At the DFT-PBEsol level, Hf₂Mn₃Ni [R3̄m] shows a density of 12.01 g/cm³, a mean distance to the nearest neighbour of 2.525 Å, a lattice constant a of 4.727 Å, a lattice constant c of 12.44 Å and a mean distance from the Ni site to its 6 nearest neighbours of 2.482 Å.
According to DFT (r2SCAN), CoPt₁₂Re₃ [P4/mmm] has a density of 20.46 g/cm³, a mean distance to the nearest neighbour of 2.744 Å, a lattice constant a of 3.933 Å, a lattice constant c of 15.52 Å and a mean distance from the Co site to its 12 nearest neighbours of 2.760 Å.
At the DFT-PBEsol level, AuInSe2 [I-42d] shows a density of 7.193 g/cm³, a mean distance to the nearest neighbour of 2.589 Å, a lattice constant a of 6.010 Å, a lattice constant c of 12.01 Å and a mean distance from the Au site to its 4 nearest neighbours of 2.576 Å.
According to DFT (r2SCAN), Au₂Ba₄CNRh₂ [I4/mmm] has a density of 7.655 g/cm³, a mean distance to the nearest neighbour of 2.584 Å, a lattice constant a of 8.138 Å, a lattice constant c of 7.698 Å and a mean distance from the Ba site to its 2 nearest neighbours of 2.877 Å.